## EuB6 (space group Pm-3m), (110) surface, 14.6 Å film
GGA-PBEsol results
maximum atom-resolved spin moment: 6.642 Bohr magnetons

## rhombohedral Br3Cr, two-dimensional (2D) nanosheet, 1L nanosheet
LDA results
maximum atom-resolved spin moment: 2.747 Bohr magnetons